Computed values

When Pb<sub>5</sub>S<sub>4</sub>Se (R3m) is calculated with DFT (PBEsol), the hole mass (harmonic mean over directions) is 0.624 m_e, the elastic constant C11 is 62.47 GPa, the elastic constant C12 is 55.96 GPa, the elastic constant C13 is 6.88 GPa and the elastic constant C33 is 22.22 GPa.
When AsSO<sub>3</sub>F (P2<sub>1</sub>/m) is calculated with DFT-LDA, the mean electron effective mass is 0.79 m_e.
We ran MACE-MPA-0 (machine-learned potential) on Y2Ag2Te (P-6m2) (remark: without LO-TO splitting) and found that its highest zone-center phonon frequency is 186 cm-1.
We ran r2SCAN meta-GGA on BaB2HfO6 (R-3) and found that its mean electron effective mass is 1.19 m_e.
We ran r2SCAN meta-GGA on Pb5S4Te (P3m1) and found that its formation energy is -0.50 eV/atom.
When NiAg<sub>2</sub> (I4/mmm) is calculated with r2SCAN+SOC (remark: doubtful: the average over energy may be far from the value at the Fermi level itself, and can even change the other way), the density of states within about 0.2 eV of the Fermi level is 0.688 states/eV per atom.
When W5Ag (Cmmm) (+2% biaxial strain in the (001) plane) is calculated with EAM (force field), the lowest optical phonon at the zone centre (negative if imaginary) is 113.1 cm⁻¹.
When InGa3P3As (Amm2) is calculated with HSE06 hybrid DFT, the lattice constant a is 3.976 Å, the lattice constant b is 7.963 Å, the lattice constant c is 11.27 Å, the density is 4.577 g/cm³, the mean distance to the nearest neighbour is 2.397 Å and the mean distance from Ga to its 4 nearest neighbours is 2.412 Å.